Calculated properties

1. SiOCH, modeled as methylated amorphous SiO₂ with 2.8 Si-CH₃ and 1.4 OH per nm², reaction O-H* + Ru(C6H6)(chd) → O-Ru(C6H6)(chd·H)* (Ru(C6H6)(chd) = (benzene)(1,3-cyclohexadiene)ruthenium) at a full inhibitor layer of bis(dimethylamino)dimethylsilane (bound by SiMe2(NMe2)2 + H* → SiC4H12N* + C2H7N; 0.7 per nm²), lateral cell area: 1.45 nm²: HSE06-D3(BJ)//r2SCAN+rVV10 (remark: not checked against measurements; a spectator ligand has slipped on or left its metal; one patch of a glass that a learned potential made; the slab may have a lower form) transition-state energy (relative to the separated reactants) 1.50 eV, activation barrier (from the adsorbed state) 2.27 eV, shift of the transition-state energy by the inhibitor (inhibited less uninhibited surface, each at its best site) 1.30 eV
2. a-Al₂O₃ with an OH site density of 7.2 sites/nm², reaction O-H* + Mo(MeCp)(CO)2(NO) → O-Mo(CO)2(NO)* + MeCpH (Mo(MeCp)(CO)2(NO) = dicarbonyl(methylcyclopentadienyl)(nitrosyl)molybdenum) at a full inhibitor layer of bis(dimethylamino)dimethylsilane (bound by SiMe2(NMe2)2 + H* → SiC4H12N* + C2H7N; 1.8 per nm²), less one molecule per cell,, lateral cell area: 1.11 nm²: r2SCAN+rVV10 (remark: not checked against measurements; one patch of a glass that a learned potential made; the slab has a lower form) transition-state energy (relative to the separated reactants) 0.44 eV, activation barrier (from the adsorbed state) 1.51 eV, shift of the transition-state energy by the inhibitor (inhibited less uninhibited surface, each at its best site) 0.26 eV, reaction energy (from the separated reactants to the adsorbed products) 0.14 eV, reaction energy (from the separated reactants to the separated products) 0.66 eV
3. clean Mo(110) surface, reaction MoCp2H2 → C10H11Mo* + H* (by C-H scission; MoCp2H2 = bis(cyclopentadienyl)dihydridomolybdenum) at a full inhibitor layer of butanethiol (bound by BuSH → C4H9S* + ½ H2; 5.9 per nm²), less one molecule per cell,, lateral cell area: 1.54 nm²: optB88-vdW//r2SCAN+rVV10 (remark: not checked against measurements; the inhibitors move aside, over an unknown barrier; the top may be a constrained point on the way into the layer) transition-state energy (relative to the separated reactants) 0.50 eV, shift of the transition-state energy by the inhibitor (inhibited less uninhibited surface, each at its best site) 3.05 eV
4. a-HfO₂ with an OH site density of 6.7 sites/nm², reaction O-H* + HfCp(NMe2)3 → O-Hf(C5H5)(NMe2)2* + HNMe2 (HfCp(NMe2)3 = (cyclopentadienyl)tris(dimethylamido)hafnium) at a full inhibitor layer of pivalic acid (bound by tBuCOOH + OH* → C5H9O2* + H2O; 3.3 per nm²), less one molecule per cell,, lateral cell area: 1.19 nm²: r2SCAN+rVV10 (remark: not checked against measurements; one patch of a glass that a learned potential made) transition-state energy (relative to the separated reactants) 1.15 eV, activation barrier (from the adsorbed state) 2.23 eV, shift of the transition-state energy by the inhibitor (inhibited less uninhibited surface, each at its best site) 2.88 eV, reaction energy (from the separated reactants to the adsorbed products) -0.06 eV, reaction energy (from the separated reactants to the separated products) -0.32 eV
5. bare Cu(111), reaction Ru(tmm)(CO)3 → Ru(tmm)(CO)2* + CO* (Ru(tmm)(CO)3 = tricarbonyl(trimethylenemethane)ruthenium) at a full inhibitor layer of methanethiol (bound by MeSH → CH3S* + ½ H2; 6.1 per nm²), less one molecule per cell,, 1.48 nm² cell: optB88-vdW//r2SCAN+rVV10 (remark: not checked against measurements; a spectator ligand has slipped on or left its metal; an unconfirmed saddle; the inhibitors move aside, over an unknown barrier; the top may be a constrained point on the way into the layer) transition-state energy (relative to the separated reactants) 1.23 eV, activation barrier (from the adsorbed state) 2.16 eV, shift of the transition-state energy by the inhibitor (inhibited less uninhibited surface, each at its best site) 1.27 eV
6. clean TiN(100) surface, reaction Ru(dmbd)(CO)3 → Ru(CO)3* + dmbd* (Ru(dmbd)(CO)3 = tricarbonyl(2,3-dimethylbutadiene)ruthenium) at a full inhibitor layer of ethanol (bound by EtOH → C2H5O* + ½ H2; 6.7 per nm²), lateral cell area: 1.78 nm²: optB88-vdW//r2SCAN+rVV10 (remark: not checked against measurements; from a constrained structure, not a true saddle) transition-state energy (relative to the separated reactants) 4.09 eV, activation barrier (from the adsorbed state) 4.68 eV, shift of the transition-state energy by the inhibitor (inhibited less uninhibited surface, each at its best site) 5.01 eV
7. clean Ru(0001) surface, reaction Ti(NMe2)4 → C8H23N4Ti* + H* (by C-H scission; Ti(NMe2)4 = tetrakis(dimethylamido)titanium) at a full inhibitor layer of acetic acid (bound by AcOH → C2H3O2* + ½ H2; 7.6 per nm²), lateral cell area: 1.57 nm²: r2SCAN+rVV10 (remark: not checked against measurements; from a constrained structure, not a true saddle; the inhibitors move aside, over an unknown barrier) transition-state energy (relative to the separated reactants) 3.35 eV, activation barrier (from the adsorbed state) 3.91 eV, shift of the transition-state energy by the inhibitor (inhibited less uninhibited surface, each at its best site) 6.70 eV
8. amorphous Si₃N₄ surface with 4.3 NH₂ nm⁻² and 4.3 NH nm⁻², reaction Ru(tmm)(CO)3 → Ru(tmm)(CO)2* + CO (Ru(tmm)(CO)3 = tricarbonyl(trimethylenemethane)ruthenium) at a full inhibitor layer of hexafluoroacetylacetone (enol) (bound by Hhfac + NH2* → C5HO2F6* + NH3; 1.7 per nm²), lateral cell area: 1.16 nm²: optB88-vdW//r2SCAN+rVV10 (remark: not checked against measurements; an unconfirmed saddle; its edge-sharing tetrahedra may be unusually reactive; one patch of a glass that a learned potential made; the slab has a lower form) transition-state energy (relative to the separated reactants) 1.73 eV, activation barrier (from the adsorbed state) 2.42 eV, shift of the transition-state energy by the inhibitor (inhibited less uninhibited surface, each at its best site) 1.02 eV
9. clean W(110) surface, reaction Hf(MeCp)2Me(OMe) → C14H19HfO* + H* (by C-H scission; Hf(MeCp)2Me(OMe) = methoxo(methyl)bis(methylcyclopentadienyl)hafnium) at a full inhibitor layer of acetylacetone (enol) (bound by Hacac → C5H7O2* + ½ H2; 2.7 per nm²), lateral cell area: 1.48 nm²: rev-vdW-DF2//r2SCAN+rVV10 (remark: not checked against measurements; an unconfirmed saddle) transition-state energy (relative to the separated reactants) 1.19 eV, activation barrier (from the adsorbed state) 1.87 eV, shift of the transition-state energy by the inhibitor (inhibited less uninhibited surface, each at its best site) 3.59 eV
10. non-crystalline Ta₃N₅, reaction Ta-N + H2O → Ta-OH + H-N of one molecule with one Ta-N bond, one bond chosen for a low-lying TS, d(Ta–N) = 2.06 Å, ∠Ta–N–Ta = 103° and 119° from this bond, 6 N on the attacked Ta, 3 Ta on the leaving N: PBE0-D3(BJ) on r2SCAN+rVV10 geometries (remark: barely checked against measurements; a learned potential made the glass; other bonds change too; probably about 0.2 eV too low, to judge by coupled cluster on molecules; the search is unsure in glasses with a metal; the attacked bond doesn't fully break) transition-state energy (relative to the free gas and the empty glass) -0.23 eV
11. silicon-rich a-SiN:H ([H] = 13 at.%, cell composition Si₅₂N₅₆H₁₆), reaction Si-Si + HF → Si-F + H-Si of one molecule with one Si-Si bond, at one 2.56 Å bond picked for a low transition state, with the attacked Si bonded to 1 H, 2 N and 1 Si, and the leaving Si to 1 N and 3 Si at angles of 89°, 118° and 126° to the bond: r2SCAN+rVV10 (remark: barely checked against measurements; the glass is a bond-switching model; other bonds change too; probably about 0.2 eV too low, to judge by coupled cluster on molecules; the highest of 4 saddles; a higher saddle may lie on the way) transition-state energy (relative to the free gas and the empty glass) 0.22 eV, activation barrier (from the molecule's lowest state beside the bond) 0.95 eV
12. a-TiO₂ with an OH site density of 4.1 sites/nm², reaction O-H* + Ru(tmm)(CO)3 → O-Ru(CO)3(tmm·H)* (Ru(tmm)(CO)3 = tricarbonyl(trimethylenemethane)ruthenium) at a full inhibitor layer of pyridine (bound by pyridine + H* → C5H6N*; 1.4 per nm²), less one molecule per cell,, lateral cell area: 1.46 nm²: optB88-vdW//r2SCAN+rVV10 (remark: not checked against measurements; one patch of a glass that a learned potential made) transition-state energy (relative to the separated reactants) 0.02 eV, activation barrier (from the adsorbed state) 0.84 eV, shift of the transition-state energy by the inhibitor (inhibited less uninhibited surface, each at its best site) -0.07 eV, reaction energy (from the separated reactants to the adsorbed products) -1.13 eV
13. amorphous SiBCN with 8% H (modelled as Si28B24N54C8H10), reaction B-N + H2 → B-H + H-N of one molecule with one B-N bond, lowest found in a search over such bonds: r2SCAN+rVV10 (remark: barely checked against measurements; the glass is a bond-switching model; this glass's gap and easiest reactions may be those of defects; probably about 0.2 eV too low, to judge by coupled cluster on molecules) transition-state energy (relative to the free gas and the empty glass) 0.64 eV
14. m-ZrO₂(-111) hydroxylated with 4.5 bridging OH nm⁻², reaction O-H* + Zr(NMe2)4 → O-Zr(NMe2)3* + HNMe2 (Zr(NMe2)4 = tetrakis(dimethylamido)zirconium) at a full inhibitor layer of bis(dimethylamino)dimethylsilane (bound by SiMe2(NMe2)2 + H* → SiC4H12N* + C2H7N; 2.3 per nm²), lateral cell area: 1.33 nm²: HSE06-D3(BJ)//r2SCAN+rVV10 (remark: not checked against measurements; from a constrained structure, not a true saddle; the reference layer relaxed to a lower form) transition-state energy (relative to the separated reactants) 4.62 eV, activation barrier (from the adsorbed state) 5.32 eV, shift of the transition-state energy by the inhibitor (inhibited less uninhibited surface, each at its best site) 7.42 eV
15. phosphosilicate glass with one P to eight Si (modelled as Si32P4O74), reaction P-O + HF → P-F + H-O of one molecule with one P-O bond, at one 1.55 Å bond picked as typical, with the attacked P bonded to 4 O, and the leaving O to 1 P and 1 Si at an angle of 147° to the bond: r2SCAN+rVV10 (remark: barely checked against measurements; the glass is a bond-switching model; other bonds change too; probably about 0.2 eV too low, to judge by coupled cluster on molecules; the highest of 3 saddles; the H passes by way of another atom; a higher saddle may lie on the way) transition-state energy (relative to the free gas and the empty glass) 0.82 eV, activation barrier (from the molecule's lowest state beside the bond) 1.49 eV
16. model native oxide of Mo: a-MoO₃, 4.1 OH nm⁻², reaction MoCl5 → MoCl4* + Cl* at a full inhibitor layer of aniline (bound by aniline + OH* → C6H6N* + H2O; 2.7 per nm²), less one molecule per cell,, lateral cell area: 1.46 nm²: rev-vdW-DF2//r2SCAN+rVV10 (remark: not checked against measurements; a structure isn't fully relaxed; from a constrained structure, not a true saddle; one patch of a glass that a learned potential made) transition-state energy (relative to the separated reactants) -0.58 eV, activation barrier (from the adsorbed state) 1.08 eV, shift of the transition-state energy by the inhibitor (inhibited less uninhibited surface, each at its best site) 0.17 eV
17. clean Si(001)-2×1 with rebonded SB steps, reaction GeH4(g) → GeH3* + H* (dissociative adsorption) at two neighbouring rebonded atoms at a step's foot (bare Si and bare Si), 4.73 nm² cell: rev-vdW-DF2//r2SCAN+rVV10 (remark: r2SCAN+rVV10 missed its lab check on barriers; the steps were kept buckled, though a level form with spins is lower in some methods) transition-state energy (relative to the separated reactants) -0.28 eV
18. porous OSG low-k dielectric (SiCOH) with Si:CH3 = 3:2 (represented by Si₂₇C₁₈O₄₅H₅₄), reaction Si-O + H2O → Si-OH + H-O of one molecule with one Si-O bond, one site chosen for a low-lying TS, d(Si–O) = 1.61 Å, ∠Si–O–Si = 133°, 4 O on the attacked Si, 2 Si on the leaving O: r2SCAN+rVV10 (remark: barely checked against measurements; the glass is a bond-switching model; probably about 0.2 eV too low, to judge by coupled cluster on molecules) transition-state energy (relative to the free gas and the empty glass) 0.94 eV, activation barrier (from the molecule's lowest state beside the bond) 1.35 eV
19. amorphous WO3 with 4.1 OH per nm² (a model of tungsten's native oxide), reaction MoCl5 → MoCl4* + Cl* at a full inhibitor layer of (dimethylamino)trimethylsilane (bound by SiMe3(NMe2) + H* → SiC3H9* + C2H7N; 2.7 per nm²), 1.46 nm² cell: optB88-vdW//r2SCAN+rVV10 (remark: not checked against measurements; a higher saddle may lie on the way; an unconfirmed saddle; one patch of a glass that a learned potential made) transition-state energy (relative to the separated reactants) 0.47 eV, activation barrier (from the adsorbed state) 1.12 eV, shift of the transition-state energy by the inhibitor (inhibited less uninhibited surface, each at its best site) 1.29 eV